Calculated properties

Formula; Space group; Functional; Result
Ga4NiNd; Cmcm; r2SCAN meta-GGA; "mean Bader atomic volume of neodymium 19.5 Å^3; mean Bader atomic volume of nickel 14.6 Å^3; mean Bader atomic volume of gallium 17.8 Å^3"
C13H11IN2O4S; P-1; r2SCAN+rVV10; "mean Bader atomic volume of carbon 10.5 Å^3; mean Bader atomic volume of hydrogen 5.9 Å^3; mean Bader atomic volume of oxygen 16.5 Å^3; mean Bader atomic volume of nitrogen 10.4 Å^3; mean Bader atomic volume of sulfur 5.6 Å^3; mean Bader atomic volume of iodine 46.6 Å^3"
MnLiP2S6; C2; r2SCAN+rVV10; "mean Bader atomic volume of lithium 3.6 Å^3; mean Bader atomic volume of manganese 10.5 Å^3; mean Bader atomic volume of phosphorus 10.7 Å^3; mean Bader atomic volume of sulfur 27.2 Å^3"
Ti(N3)Cl3; P-1; r2SCAN+rVV10; "mean Bader atomic volume of titanium 8.2 Å^3; mean Bader atomic volume of nitrogen 13.3 Å^3; mean Bader atomic volume of chlorine 29.6 Å^3"
Ga3Sc2Y3O12 garnet; -; r2SCAN meta-GGA; "mean Bader atomic volume of yttrium 12.2 Å^3; mean Bader atomic volume of scandium 8.2 Å^3; mean Bader atomic volume of gallium 8.8 Å^3; mean Bader atomic volume of oxygen 13.7 Å^3"
Rh6VGe; P4/mmm; r2SCAN meta-GGA; "mean Bader atomic volume of vanadium 9.0 Å^3; mean Bader atomic volume of rhodium 14.6 Å^3; mean Bader atomic volume of germanium 12.3 Å^3"
AlNbY; P4/nmm; r2SCAN meta-GGA; "mean Bader atomic volume of yttrium 18.2 Å^3; mean Bader atomic volume of niobium 21.4 Å^3; mean Bader atomic volume of aluminum 28.6 Å^3"
Cr3In2F8; P-1; r2SCAN+U+rVV10; "mean Bader atomic volume of indium 31.4 Å^3; mean Bader atomic volume of chromium 11.1 Å^3; mean Bader atomic volume of fluorine 14.9 Å^3"
Li4Hg; I4/m; r2SCAN meta-GGA; "mean Bader atomic volume of lithium 4.2 Å^3; mean Bader atomic volume of mercury 71.5 Å^3"
Co4Yb5Ge10; P4/mbm; r2SCAN meta-GGA; "mean Bader atomic volume of ytterbium 15.2 Å^3; mean Bader atomic volume of cobalt 14.2 Å^3; mean Bader atomic volume of germanium 20.0 Å^3"
Nb4LaS8; C2/m; r2SCAN meta-GGA; "mean Bader atomic volume of lanthanum 23.0 Å^3; mean Bader atomic volume of niobium 12.9 Å^3; mean Bader atomic volume of sulfur 26.8 Å^3"
Tl2TeBr6; P4/mnc; r2SCAN+rVV10; "mean Bader atomic volume of thallium 32.5 Å^3; mean Bader atomic volume of tellurium 19.2 Å^3; mean Bader atomic volume of bromine 34.5 Å^3"
C14H18F2N6O6; P-1; r2SCAN+rVV10; "mean Bader atomic volume of carbon 7.1 Å^3; mean Bader atomic volume of hydrogen 4.5 Å^3; mean Bader atomic volume of oxygen 16.6 Å^3; mean Bader atomic volume of nitrogen 14.4 Å^3; mean Bader atomic volume of fluorine 15.2 Å^3"
Hf2Mo3Si; P63/mmc; r2SCAN meta-GGA; "mean Bader atomic volume of hafnium 14.8 Å^3; mean Bader atomic volume of molybdenum 18.5 Å^3; mean Bader atomic volume of silicon 17.7 Å^3"
InBi; F-43m; r2SCAN+rVV10; "mean Bader atomic volume of indium 30.5 Å^3; mean Bader atomic volume of bismuth 45.1 Å^3"
CuCrS2; R3m; r2SCAN meta-GGA; "mean Bader atomic volume of copper 13.5 Å^3; mean Bader atomic volume of chromium 9.6 Å^3; mean Bader atomic volume of sulfur 21.1 Å^3"
PdMo; Pmma; r2SCAN meta-GGA; "mean Bader atomic volume of molybdenum 14.2 Å^3; mean Bader atomic volume of palladium 15.8 Å^3"
HfPd4Pt4; I4/mmm; r2SCAN meta-GGA; "mean Bader atomic volume of hafnium 11.3 Å^3; mean Bader atomic volume of palladium 14.9 Å^3; mean Bader atomic volume of platinum 17.1 Å^3"
PuBr5Cl; Cm; r2SCAN+rVV10; "mean Bader atomic volume of plutonium 18.7 Å^3; mean Bader atomic volume of bromine 36.0 Å^3; mean Bader atomic volume of chlorine 29.9 Å^3"
ZnCu5Pt2; Pbam; r2SCAN meta-GGA; "mean Bader atomic volume of platinum 18.0 Å^3; mean Bader atomic volume of copper 11.0 Å^3; mean Bader atomic volume of zinc 10.6 Å^3"
Cs2ScV3F12; R-3m; r2SCAN+U; "mean Bader atomic volume of cesium 39.7 Å^3; mean Bader atomic volume of scandium 8.0 Å^3; mean Bader atomic volume of vanadium 9.2 Å^3; mean Bader atomic volume of fluorine 15.3 Å^3"
Rh2GeSi; Pmn21; r2SCAN meta-GGA; "mean Bader atomic volume of rhodium 16.5 Å^3; mean Bader atomic volume of germanium 13.2 Å^3; mean Bader atomic volume of silicon 11.1 Å^3"
In2Sc6C; Fm-3m; r2SCAN meta-GGA; "mean Bader atomic volume of scandium 13.7 Å^3; mean Bader atomic volume of indium 41.1 Å^3; mean Bader atomic volume of carbon 17.5 Å^3"
IrMn3Ge; P2_13; r2SCAN meta-GGA; "mean Bader atomic volume of manganese 12.6 Å^3; mean Bader atomic volume of iridium 20.8 Å^3; mean Bader atomic volume of germanium 14.6 Å^3"